First-principles data

compound; symmetry; functional; result
Ba3CaPdO6; R-3c; r²SCAN shifted to the HSE06 gap; "static refractive index n(0) 2.15; high-frequency dielectric constant ε∞ 4.62; refractive index at 589 nm 2.24; long-wavelength Δn 0.060; Δn at 589 nm 0.073; Vd 17"
monoclinic Br4CrTl; C2/c, monoclinic; r²SCAN+U+rVV10; chromium site moment 2.88 μB